According to r2SCAN+rVV10, a monoclinic Sn$_5$S$_6$(010) slab (C2/m, no. 12) (16.9 Å slab) has an E$_{vac}$ − E$_{CBM}$ of 4.65 eV.

At the r2SCAN+D3(BJ) level, an orthorhombic CdZnS$_2$(010) slab (Pmc2$_1$, no. 26) (20.6 Å slab) shows an E$_{vac}$ − E$_{CBM}$ of 3.95 eV.

At the GAM level, a sheet of SrGe2I6 shows an E$_{vac}$ − E$_{CBM}$ of 3.48 eV.

According to HLE16, a (001) film of LuVO4 (about 8 Å thick (on the ordered crystal's own axes)) has an E$_{vac}$ − E$_{CBM}$ of 6.76 eV.

According to r2SCAN+SOC, a tetragonal HfZrN$_2$O(100) slab (I4mm, no. 107) (8.0 Å slab) has an E$_{vac}$ − E$_{CBM}$ of 2.15 eV.

According to PBEsol, a monoclinic In$_2$Ga$_2$N$_3$As(010) slab (Cm, no. 8) (5.1 Å slab) has an E$_{vac}$ − E$_{CBM}$ of 4.61 eV.

According to r2SCAN, the (001) surface of BaHfS3 (Pnma) (3.5 Å film) has an E$_{vac}$ − E$_{CBM}$ of 3.95 eV.

At the r2SCAN level, an α-PbCl2-type MnF$_2$(001) slab (10.3 Å slab) (remark: not the ground state; doubtful: the cells may differ in a second way, such as a distortion that only some of them made, so their differences needn't come from the stated change) shows an E$_{vac}$ − E$_{CBM}$ of 3.44 eV.

According to LDA, a V$_{\mathrm{Se}}^{0}$ center (site 1 of 5) in a sheet of TiSn$_4$S$_5$Se$_5$ (30 atoms/cell) has an E$_{vac}$ − E$_{CBM}$ of 5.46 eV.

According to r2SCAN+D3(BJ), an isolated sheet of triclinic Sb$_2$SeTe$_2$ (P-1, no. 2) (1 monolayer) has an E$_{vac}$ − E$_{CBM}$ of 4.35 eV.

At the PBEsol level, an orthorhombic CsPO$_2$H$_2$(010) slab (Pnma, no. 62) (9.9 Å slab) shows an E$_{vac}$ − E$_{CBM}$ of 0.80 eV.

At the HSE06 level, Se substituting for Br (site 2 of 3) in a sheet of AuAlClBr3 (1 in 18) (remark: doubtful) shows an E$_{vac}$ − E$_{CBM}$ of 5.70 eV.

According to optB88-vdW, a trigonal CsYCdBr$_6$(11-20) slab (P312, no. 149) (3.6 Å slab) has an E$_{vac}$ − E$_{CBM}$ of 3.13 eV.

At the HSE06 level, a (111)-cut slab of K$_2$VBr$_6$ (about 12 Å thick, orientation given in the ordered crystal's axes, with cesium in place of the outermost potassium) (remark: doubtful) shows an E$_{vac}$ − E$_{CBM}$ of 4.84 eV.

According to PBEsol, the (110) surface of InGaNAs (Pmc21) (6.6 Å film) has an E$_{vac}$ − E$_{CBM}$ of 4.24 eV.

At the r2SCAN level, an isolated sheet of rhombohedral CaTlTeI (R3m, no. 160) (1 monolayer) (remark: doubtful) shows an E$_{vac}$ − E$_{CBM}$ of 3.45 eV.

At the HISS level, the (11-20) surface of In3GaPAs3 (P3m1) (10.5 Å film) shows an E$_{vac}$ − E$_{CBM}$ of 3.79 eV.

According to SCAN+rVV10, a monoclinic SrGeV$_2$O$_8$(100) slab (C2/m, no. 12) (8.4 Å slab) has an E$_{vac}$ − E$_{CBM}$ of 5.32 eV.

At the PBEsol level, a rhombohedral RbNaHg$_2$Br$_6$(11-20) slab (R-3, no. 148) (10.7 Å slab) shows an E$_{vac}$ − E$_{CBM}$ of 4.09 eV.

According to HISS, a monoclinic ScGa$_2$AlO$_6$(001) slab (C2/c, no. 15) (10.3 Å slab) has an E$_{vac}$ − E$_{CBM}$ of 3.06 eV.

According to r2SCAN, a monoclinic MgSbSe$_2$I(010) slab (C2/m, no. 12) (8.1 Å slab) has an E$_{vac}$ − E$_{CBM}$ of 4.02 eV.

According to r2SCAN+D4, a rhombohedral Ba$_4$SSe$_3$(11-20) slab (R-3m, no. 166) (9.2 Å slab) has an E$_{vac}$ − E$_{CBM}$ of 1.71 eV.

At the vdW-DF2 level, an orthorhombic KPdH(100) slab (Cmcm, no. 63) (5.4 Å slab) shows an E$_{vac}$ − E$_{CBM}$ of 2.57 eV.

According to optPBE-vdW, a tetragonal Li$_2$PbGeSe$_4$(100) slab (I-42m, no. 121) (6.8 Å slab) has an E$_{vac}$ − E$_{CBM}$ of 4.43 eV.